Calculated properties

Crystal  Space group  System  Method  Remark  Result
Ag2S3 (silver sulfide)  Fdd2  (010) slab, d_slab = 12.3 Å  DFT (r2SCAN)  -  ionization potential (IP) 5.52 eV
β-YDS  C2/m  -  TASK  -  calculated widest band gap in the vicinity of the Fermi level 7.156 eV; calculated E_gap (HOMO-LUMO) 7.156 eV
V3Cr6Mo3Ge4 (vanadium chromium molybdenum germanide)  P1  -  MACE-MPA-0 (machine-learned potential)  -  enthalpy of formation -0.19 eV/atom
Sc-In-Al compound ScInAl  P-6m2  (11-20) slab, d_slab = 7.0 Å  N12  doubtful  DOS within ~0.2 eV of E_F 0.748 states/eV per atom
La8Ge5Sb  I-4  V_La⁰ defect (9-fold site), 28-atom simulation cell  vdW-DF2  doubtful  DOS within ~0.4 eV of E_F 0.635 states/eV per atom
Zr6CO2  P-31m  -  SevenNet-0 (machine-learned potential)  without LO-TO splitting  maximum zone-center phonon frequency (no LO-TO splitting) 571 cm⁻¹
pentamagnesium digallide  C2/c  (001) slab, d_slab = 11.3 Å  hybrid DFT (HSE06)  -  E_vac − E_F 3.85 eV
V3GaC (vanadium gallium carbide)  Cmcm  -  DFT (r2SCAN)  -  average volume per atom 12.0 Å³ per atom
Ga4AlN3P2  C2  (100) surface, 7.7 Å film  DFT (r2SCAN)  doubtful: the cells may differ in a second way, such as a distortion that only some of them made, so their differences needn't come from the stated change  ionization potential (IP) 5.64 eV
Sr-Au-Zn-Ga compound SrAu2ZnGa  I-4m2  (100) slab, d_slab = 12.9 Å  hybrid DFT (HSE06)  -  DOS within ~0.2 eV of E_F 0.391 states/eV per atom
Mg-La-Ce-Sn compound MgLa3Ce3Sn  P-4m2  -  DFT (PBEsol)  doubtful: the cell and its end members may not have kept one structure  formation energy referenced to the P4/mmm phases of MgLa6Sn and MgCe6Sn 49.73 meV atom⁻¹
Pb2AuI7 (lead gold iodide)  P-1  (100) slab, d_slab = 17.3 Å  DFT (PBEsol)  -  ionization potential (IP) 5.84 eV
TaZr2SiC4  P3m1  (11-20) slab, d_slab = 5.1 Å  BEEF-vdW  -  E_vac − E_F 3.78 eV
SrPd3Ga  P4/nmm  -  DFT (r2SCAN)  -  DOS within ~0.4 eV of E_F 0.338 states/eV per atom
SrSeO3  Pnma  Sb substituting for Se, 12.5% Sb  DFT (r2SCAN)  -  total spin magnetic moment of the cell 1 Bohr magnetons; largest single-site spin moment (m_max) 0.222 Bohr magnetons
GaAl2As3 (gallium aluminum arsenide)  Cmc21  (110) slab, d_slab = 12.0 Å  HSEsol  -  calculated bandgap energy 2.07 eV